Computed values

cubic rhodium fluoride (RhF$_{3}$) [Fd$\bar{3}$m] was studied in r²SCAN, where its shear modulus equals 31.5 GPa, its elastic modulus equals 78.0 GPa, its Poisson ratio (ν) equals 0.24, its calculated density equals 3.92 g/cm³, its bulk modulus (K) equals 49.9 GPa and its universal anisotropy equals 0.08.
Within r²SCAN, orthorhombic manganese carbide (Mn$_{7}$C$_{3}$) [Pnma] is found to have a calculated density of 6.83 g/cm³. Measurements on it find a density of 7.356 g/cm³ (X-ray).
Ta3Pt2N [P4132] was studied in r²SCAN, where its plasma frequency equals 2.17 eV, its root-mean-square Fermi velocity equals 2.13 ×10⁵ m/s and its ρλ equals 24.6 ×10⁻¹⁶ Ω m².
Within r²SCAN, Hf6CO [C2/m] is found to have a (ρλ)_max (worst transport axis) of 32.1 ×10⁻¹⁶ Ω m².